First-principles data

optPBE-vdW predicts that SrMg4Pd2 (P42/mnm) has a mean density of states in a window of roughly ±0.4 eV centred on EF of 0.428 states/eV per atom.
LDA predicts that a substitutional Bi impurity at the Ge site (Bi_Ge) in LaZrGe (I4/mmm) (site fraction 1/10) has a mean density of states in a window of roughly ±0.4 eV centred on EF of 1.238 states/eV per atom.
r2SCAN gives a substitutional I impurity at the Te site (I_Te) (6-fold site) in Sb8Te3 (C2/m) (site fraction 1/9) a mean density of states in a window of roughly ±0.4 eV centred on EF of 0.314 states/eV per atom.
MS-PBEl gives neutral antisite Se on the Te sublattice (Se_Te) (site 7 of 7) in Zr3TiSeTe7 (P3m1) (supercell size: 36 atoms) a mean density of states in a window of roughly ±0.4 eV centred on EF of 0.392 states/eV per atom.
r2SCAN predicts that Fe2Co5PtNi4 (P-1) has a mean density of states in a window of roughly ±0.4 eV centred on EF of 0.839 states/eV per atom, a degree of spin polarisation around EF of -66.85 %, a largest local magnetic moment (spin contribution) of 3.079 μ_B and a mixing energy relative to FePt3Ni2 and FeCo3Ni2 in the P-1 structure of 0.094 meV/atom.
HISS gives a substitutional Ir impurity at the Rh site (Ir_Rh) in Mg2RhCoSb2 (C2/c) (site fraction 1/4) a mean density of states in a window of roughly ±0.4 eV centred on EF of 0.231 states/eV per atom, a degree of spin polarisation around EF of -1.25 %, a total spin moment ms of the cell of 5.764 μ_B and a largest local magnetic moment (spin contribution) of 1.808 μ_B.
r2SCAN gives a neutral Al vacancy defect (v_Al) (3-fold site) in In3Al2N3As2 (Cm) (supercell size: 30 atoms) a mean density of states in a window of roughly ±0.4 eV centred on EF of 0.278 states/eV per atom.
LDA predicts that neutral antisite Al on the Pd sublattice (Al_Pd) in Sr2PdAl (R3m) (supercell size: 28 atoms) (remark: doubtful) has a mean density of states in a window of roughly ±0.4 eV centred on EF of 0.746 states/eV per atom.
PBEsol predicts that In3Al3N2As4 (P3m1) has a mean density of states in a window of roughly ±0.4 eV centred on EF of 0.070 states/eV per atom.
SOGGA predicts that TiRh4Al3 (P4/mmm) has a mean density of states in a window of roughly ±0.4 eV centred on EF of 0.564 states/eV per atom.
r²SCAN+rVV10 predicts that TaMo3Se7Te (Cm) has a mean density of states in a window of roughly ±0.4 eV centred on EF of 0.345 states/eV per atom.
r2SCAN gives Y3Sc3C2 (C2) a mean density of states in a window of roughly ±0.4 eV centred on EF of 0.968 states/eV per atom, a Voigt–Reuss–Hill shear modulus of 38.52 GPa, a Hill Young's modulus EH of 95.97 GPa, a mixing energy relative to Y3C and Sc3C in the Immm structure of 32.99 meV/atom, a Poisson's ratio from the Hill-averaged bulk and shear moduli of 0.246 and a polycrystalline longitudinal sound velocity of 5.402 km/s.
HSE06 gives Al substituting for Ge (4-fold site) in a sheet of Ge2Te3 (6.25% Al) a mean density of states in a window of roughly ±0.4 eV centred on EF of 0.353 states/eV per atom.
HSE06 gives Mo3Rh (Pm-3n) a mean density of states in a window of roughly ±0.4 eV centred on EF of 0.855 states/eV per atom.
vdW-DF-C09 gives neutral C in an interstitial position (C_i) in NiAuSn4 (P4/mmm) (supercell size: 24 atoms) a mean density of states in a window of roughly ±0.4 eV centred on EF of 0.450 states/eV per atom.
r2SCAN gives a substitutional Mg impurity at the Pd site (Mg_Pd) (site 2 of 2) in alpha-NbPd3 (site fraction 1/27) a mean density of states in a window of roughly ±0.4 eV centred on EF of 0.506 states/eV per atom.
PBEsol predicts that a neutral Ti vacancy defect (v_Ti) in Ti2W2N3 (I4/mmm) (supercell size: 35 atoms) has a mean density of states in a window of roughly ±0.4 eV centred on EF of 0.386 states/eV per atom.
r²SCAN+SOC gives Sc3Zr (P-6m2) a mean density of states in a window of roughly ±0.4 eV centred on EF of 1.522 states/eV per atom.
PBEsol gives a neutral Ti vacancy defect (v_Ti) in TiAgCu4 (F-43m) (supercell size: 24 atoms) a mean density of states in a window of roughly ±0.4 eV centred on EF of 0.608 states/eV per atom.
optB86b-vdW predicts that Ti4C2SSe (P-6m2) has a mean density of states in a window of roughly ±0.4 eV centred on EF of 0.327 states/eV per atom.
r2SCAN gives Co3Cu3S8 (R-3m) a mean density of states in a window of roughly ±0.4 eV centred on EF of 0.514 states/eV per atom.
HISS predicts that TiMoS2Se2 (P3m1) has a mean density of states in a window of roughly ±0.4 eV centred on EF of 0.099 states/eV per atom.
r²SCAN-L predicts that a neutral S vacancy defect (v_S) in ordered In0.5Ga0.5S (I4/mcm) (supercell size: 32 atoms) has a mean density of states in a window of roughly ±0.4 eV centred on EF of 0.106 states/eV per atom.
HSE12s predicts that a neutral Pt vacancy (next to 1 Ca, 4 Pt, 3 Sn and 3 Y) in CaYPt4Sn2 (P-6m2) (32-atom cell) has a mean density of states in a window of roughly ±0.4 eV centred on EF of 0.424 states/eV per atom.
SCAN+rVV10 predicts that a substitutional As impurity at the Ge site (As_Ge) (9-fold site) in NiCo2Ge2 (Pmma) (site fraction 1/12) has a mean density of states in a window of roughly ±0.4 eV centred on EF of 0.627 states/eV per atom.
PBEsol predicts that a substitutional Ge impurity at the Al site (Ge_Al) in ScFe2Al4 (I4/mmm) (site fraction 1/16) has a mean density of states in a window of roughly ±0.4 eV centred on EF of 0.607 states/eV per atom, a degree of spin polarisation around EF of -8.34 %, a total spin moment ms of the cell of 12.58 μ_B and a largest local magnetic moment (spin contribution) of 1.625 μ_B.
PBEsol predicts that a neutral Y vacancy in Y2Rh3Au (R-3m) (24-atom cell) has a mean density of states in a window of roughly ±0.4 eV centred on EF of 0.771 states/eV per atom.
OFR2 gives a substitutional Cl impurity at the C site (Cl_C) (site 2 of 2) in HfNb2Ti3C6 (C2/m) (site fraction 1/18) a mean density of states in a window of roughly ±0.4 eV centred on EF of 0.283 states/eV per atom.
r²SCAN+SOC gives a substitutional Zn impurity at the Pt site (Zn_Pt) (site 1 of 4) in WPt9In2 (P4/mmm) (doped with 11.1% zinc) a mean density of states in a window of roughly ±0.4 eV centred on EF of 0.615 states/eV per atom.
r²SCAN+SOC gives a substitutional Ta impurity at the Sr site (Ta_Sr) in SrLaCu2As2 (P-3m1) (site fraction 1/4) a mean density of states in a window of roughly ±0.4 eV centred on EF of 0.463 states/eV per atom.
r2SCAN gives a substitutional Al impurity at the Ga site (Al_Ga) in Sr2RuGa (R3m) (doped with 25% aluminum) a mean density of states in a window of roughly ±0.4 eV centred on EF of 0.642 states/eV per atom.
r²SCAN+rVV10 predicts that Ti6CN (P-31c) has a mean density of states in a window of roughly ±0.4 eV centred on EF of 0.831 states/eV per atom.